Within HSE06 hybrid DFT, KLi2Sb (space group Fm-3m) is found to have a net magnetization of 0.00 μB/atom.